Relaxed structures from a DFT study of these cases:
- a top Si atom (originally bonded to 4 O) carrying 2 acac (the surface has 2 H on its O atoms) on amorphous SiO2 with 1.4 free OH per nm²
- a top Si atom (originally bonded to 4 O) carrying 3 acac (the surface has 3 H on its O atoms) on amorphous SiO2 with 1.4 free OH per nm²
- the reaction Si(acac)2* + Hacac(g) → Si(acac)3* + H* (on O) at a top Si atom (originally bonded to 4 O) on amorphous SiO2 with 1.4 free OH per nm²

They can include metastable forms and reference structures, such as a clean host or a free molecule. Learned potentials proposed many of the starting structures, and made any amorphous part.

A slab (C15H32O64Si29), relaxed in r2SCAN+rVV10 with the first 34 atoms held:
140
Lattice="12.0481 0 0 -0.1842 12.0409 0 0 0 30" pbc="T T F"
H 6.495 8.504 6
H 1.397 2.37 6.221
H 5.891 4.253 6.189
H 11.44 11.547 6.236
O 0.269 11.591 6.618
O 0.771 2.226 6.933
O 8.161 3.645 7.092
H 10.633 4.226 7.212
Si 6.606 3.958 7.436
Si 6.571 8.685 7.449
Si 0.771 0.764 7.654
O 7.192 10.182 7.744
H 2.94 4.14 7.884
Si 9.444 3.98 8.027
O 5.941 2.668 8.148
O 7.549 7.546 8.092
O 5.076 8.57 8.086
O 2.237 0.405 8.21
O 6.488 5.182 8.481
O 9.145 0.083 8.704
O 11.695 0.874 8.784
O 9.067 5.368 8.81
O 3.884 10.753 8.875
O 9.703 2.679 8.951
Si 7.654 6.183 8.968
Si 7.948 10.878 9.001
Si 3.326 0.06 9.346
Si 10.2 1.178 9.301
Si 4.285 9.267 9.312
O 8.806 9.659 9.647
O 2.968 8.441 9.835
O 6.863 11.426 10.101
O 5.329 9.28 10.562
O 2.308 11.819 10.685
Si 3.023 4.284 9.371
O 3.111 5.877 9.545
Si 5.362 2.471 9.615
O 4.479 1.132 9.654
O 4.379 3.675 10.031
O 1.778 3.659 10.228
O 6.751 2.471 10.415
O 7.375 6.396 10.556
Si 2.888 7.041 10.613
O 10.394 1.087 10.893
O 1.439 6.847 11.288
Si 9.152 9.477 11.259
Si 7.656 2.494 11.722
O 9.1 3.227 11.701
O 4.111 7.115 11.683
O 10.617 10.026 11.657
Si 7.121 11.585 11.689
O 11.727 3.218 11.772
Si 1.296 3.343 11.755
O 8.995 7.953 11.793
Si 5.046 8.429 11.943
O 8.068 0.94 12.014
Si 10.422 2.282 11.998
Si 7.692 6.998 12.028
O 8.054 10.343 12.091
Si 2.015 0.292 12.158
O 1.972 1.935 12.239
O 6.451 7.922 12.523
O 0.353 11.78 12.516
H 10.934 5.429 12.591
O 1.629 4.652 12.709
Si 1.008 6.192 12.708
O 5.844 11.714 12.673
O 6.674 3.084 12.832
O 4.256 9.396 12.944
O 11.462 6.143 12.96
Si 11.261 10.717 12.994
O 7.925 5.887 13.191
O 2.898 11.738 13.238
O 10.41 1.649 13.456
O 1.556 7.258 13.818
O 0.021 9.517 13.782
O 10.076 11.33 13.92
Si 3.637 10.477 13.957
Si 6.068 12.017 14.29
Si 9.338 0.72 14.394
Si 6.926 2.736 14.394
Si 1.194 8.684 14.542
O 8.382 2.126 14.617
O 7.669 11.763 14.613
O 5.878 1.514 14.747
H 9.203 8.698 14.656
Si 7.608 5.553 14.779
O 2.493 9.645 14.778
H 8.268 9.882 14.892
O 4.868 11.06 14.896
O 6.715 4.194 15.075
O 8.472 8.985 15.214
O 6.769 6.765 15.447
H 7.208 7.636 15.358
O 9.03 5.291 15.498
H 0.879 4.986 15.619
O 10.072 0.863 15.951
H 0.056 7.549 16.046
O 0.685 8.281 16.039
H 11.188 10.718 16.002
C 11.335 0.789 16.242
O 10.73 3.708 16.21
C 0.154 1.877 16.288
C 11.914 3.253 16.287
H 1.964 3.771 16.333
H 1.197 1.628 16.432
C 0.984 4.237 16.407
H 0.687 11.399 16.596
C 11.65 11.48 16.627
Si 9.575 4.787 16.974
H 6.172 1.632 17.179
O 8.565 3.326 17.192
O 10.615 6.283 17.151
H 0.898 4.772 17.358
H 9.899 8.724 17.445
H 7.79 1.041 17.563
H 11.319 11.293 17.655
H 11.616 8.784 17.787
C 7.004 1.721 17.884
C 7.506 3.125 17.873
O 8.362 5.784 17.882
H 6.062 7.121 18.014
C 10.66 8.424 18.172
C 10.665 6.944 18.265
C 7.247 5.456 18.429
C 6.816 4.143 18.53
O 10.323 4.2 18.579
H 6.627 1.452 18.871
C 6.429 6.604 18.905
H 5.884 3.919 19.028
H 10.464 8.875 19.143
H 5.586 6.286 19.514
C 10.726 6.309 19.504
H 7.056 7.308 19.455
C 10.635 4.926 19.586
H 10.871 6.897 20.397
H 11.66 3.435 20.686
C 10.886 4.185 20.858
H 9.981 3.646 21.146
H 11.19 4.847 21.664

A slab (C15H32O64Si29), relaxed in r2SCAN+rVV10 with the first 34 atoms held:
140
Lattice="12.0481 0 0 -0.1842 12.0409 0 0 0 30" pbc="T T F"
H 6.495 8.504 6
H 1.397 2.37 6.221
H 5.891 4.253 6.189
H 11.44 11.547 6.235
O 0.269 11.591 6.618
O 0.771 2.226 6.933
O 8.161 3.645 7.092
H 10.633 4.226 7.212
Si 6.606 3.958 7.436
Si 6.571 8.685 7.449
Si 0.771 0.764 7.654
O 7.192 10.182 7.744
H 2.94 4.14 7.884
Si 9.444 3.98 8.027
O 5.941 2.668 8.148
O 7.549 7.546 8.092
O 5.076 8.57 8.086
O 2.237 0.405 8.21
O 6.488 5.182 8.481
O 9.145 0.083 8.704
O 11.695 0.874 8.784
O 9.067 5.368 8.81
O 3.884 10.753 8.875
O 9.703 2.679 8.951
Si 7.654 6.183 8.968
Si 7.948 10.878 9.001
Si 3.326 0.06 9.346
Si 10.2 1.178 9.301
Si 4.285 9.267 9.312
O 8.806 9.659 9.647
O 2.968 8.441 9.835
O 6.863 11.426 10.101
O 5.329 9.28 10.562
O 2.308 11.819 10.685
Si 3 4.282 9.376
Si 5.354 2.481 9.616
O 3.037 5.874 9.577
O 4.473 1.14 9.653
O 4.369 3.688 10.023
O 1.764 3.633 10.229
O 6.734 2.494 10.43
O 7.349 6.401 10.547
Si 2.865 7.054 10.637
O 10.413 1.101 10.89
Si 9.155 9.473 11.261
O 1.437 6.905 11.373
Si 7.655 2.488 11.727
O 9.097 3.231 11.696
O 4.118 7.113 11.677
O 10.622 10.012 11.657
Si 7.125 11.581 11.69
O 11.727 3.24 11.811
Si 1.298 3.346 11.767
O 8.992 7.939 11.772
Si 5.049 8.427 11.938
O 8.081 0.935 11.993
Si 10.42 2.29 11.998
Si 7.699 6.985 12.013
O 8.047 10.329 12.086
Si 2.017 0.287 12.162
O 1.966 1.933 12.252
O 0.36 11.765 12.518
O 6.447 7.897 12.55
O 1.665 4.666 12.701
H 10.981 5.43 12.7
O 5.851 11.722 12.675
Si 1.051 6.21 12.79
O 6.692 3.047 12.865
O 4.277 9.389 12.952
Si 11.265 10.699 13
O 11.513 6.111 13.126
O 7.921 5.849 13.152
O 2.915 11.74 13.231
O 10.392 1.643 13.446
O 0.038 9.508 13.784
O 1.591 7.259 13.921
O 10.087 11.322 13.914
Si 3.652 10.481 13.957
Si 6.085 12.011 14.296
Si 9.344 0.701 14.391
Si 6.943 2.709 14.433
H 6.411 7.419 14.631
Si 1.191 8.709 14.603
O 7.683 11.777 14.598
O 8.405 2.122 14.676
Si 7.575 5.536 14.74
O 5.891 1.495 14.782
O 2.517 9.654 14.777
O 4.889 11.045 14.895
O 6.708 4.177 15.079
H 0.907 4.986 15.274
O 6.684 6.777 15.294
O 8.956 5.368 15.535
H 11.195 6.288 15.646
H 2.012 3.674 15.726
O 10.126 0.812 15.937
C 11.972 3.198 15.904
O 10.77 3.633 15.872
H 1.283 1.592 16.041
C 0.229 1.827 15.968
C 1.067 4.158 15.96
C 11.417 0.749 16.1
O 0.671 8.352 16.091
H 11.206 10.677 16.067
H 8.673 10.433 16.343
H 0.795 11.372 16.295
H 11.882 8.698 16.427
C 11.784 11.474 16.527
O 11.039 6.13 16.591
Si 9.817 4.811 16.852
H 1.113 4.6 16.959
H 10.637 7.026 16.969
H 7.707 0.955 17.055
O 8.645 3.519 17.197
O 10.167 8.359 17.282
C 8.672 10.181 17.408
H 6.544 5.056 17.553
C 8.993 8.726 17.558
H 11.669 11.377 17.613
H 6.643 2.124 17.82
H 7.696 10.433 17.816
C 7.579 1.578 17.946
H 9.441 10.792 17.88
C 8.718 2.531 18.004
C 7.923 7.883 17.962
O 9.086 5.856 18.052
C 7.966 6.522 18.11
H 6.96 8.356 18.082
O 10.911 4.309 18.226
C 6.732 5.733 18.392
H 5.863 6.371 18.528
H 7.535 0.936 18.824
C 9.785 2.345 18.883
C 10.83 3.257 18.954
H 0.83 2.884 19.333
H 6.889 5.112 19.278
H 9.786 1.486 19.537
C 11.965 3.068 19.905
H 0.075 3.988 20.47
H 11.796 2.237 20.585
